- B7NP6 (R3, #146), same cell size and shape as B7NAs6: HSE06 hybrid DFT calculated band gap 2.45 eV
- PdAuAgIn (I-4m2), -1.2% biaxial strain in the (100) plane: r2SCAN meta-GGA calculated band gap 0.00 eV
- AgZnVO4 (I-4), +0.8% biaxial strain in the (100) plane: HSE06 hybrid DFT calculated band gap 3.98 eV
- SnS (Cmc21), at 2 GPa: HSE06 hybrid DFT calculated band gap 0.98 eV; vs experimental value: SnS (herzenbergite, Pnma) at ambient pressure: band gap 1.1 eV (indirect)
- CaMg2Bi2 (P-3m1, #164), under an applied pressure of 0.5 GPa: HSE06 hybrid DFT calculated band gap 1.13 eV
- Al2SnSe (I-42d, #122): HSE06 hybrid DFT calculated band gap 1.58 eV
- MgCdS2 (R3m, #160), under an applied pressure of 3 GPa: HSE06 hybrid DFT calculated band gap 3.11 eV
- Sr2TaNbO7 (Cm): r2SCAN meta-GGA calculated band gap 4.71 eV
- V3Te (Pm-3m): HSE06 hybrid DFT calculated band gap 0.00 eV
- In3GaAl2As6 (P-4m2, #115), same cell size and shape as In3GaAl2Sb6: TM calculated band gap 0.00 eV
- InAlAsBi (Pmmn, #59), same cell size and shape as InAlAsSb: HSE06 hybrid DFT calculated band gap 0.00 eV
- MoSnSSe3 (P3m1, #156): DFT (PBEsol) calculated band gap 0.00 eV